1. Ir2SrGe2 in I4/mmm, (001) slab: DFT (r2SCAN) hydrogen adsorption energy calculated with the r²SCAN functional 0.00 eV
2. K3BP2 in C2/c, (11-1) slab: r2SCAN+rVV10 (remark: about 0.9 eV less on a face of like energy) electron affinity χ from a semilocal functional 1.21 eV, ionization potential (semilocal DFT) 3.22 eV
3. CdAg2Mg in Fm-3m: DFT (r2SCAN) formation energy per atom -0.16 eV atom⁻¹
4. ZrY2O5 in C2/c: r2SCAN, harmonic lowest zone-center optical phonon frequency from r2SCAN (imaginary modes shown as negative) 54 cm⁻¹, frequency of the top phonon branch at Γ at the r2SCAN level, ignoring LO-TO splitting 736 cm⁻¹, lowest r2SCAN vibrational frequency among modes that double the unit cell (negative for an imaginary mode) -88 cm⁻¹, phonon ω_min (r2SCAN, negative if imaginary, else 0) -88 cm⁻¹, maximum phonon frequency (r2SCAN) 741 cm⁻¹